Calculated properties

Within r²SCAN+rVV10, one Ne atom on free-standing pristine graphene (at the transition state for passing through) (remark: bonds of the sheet break open) is found to have a guest-induced pore widening (mean lateral shift of the nearest atoms away from the guest) of 0.41 Å.
Within r²SCAN+rVV10, a pristine freestanding hexagonal SiO2 bilayer with one H2S molecule on it (in its well within the opening) is found to have a Δr_O, mean in-plane displacement of the nearest O atoms away from the guest of 0.10 Å and a Δr_Si, mean in-plane displacement of the nearest Si atoms away from the guest of 0.03 Å.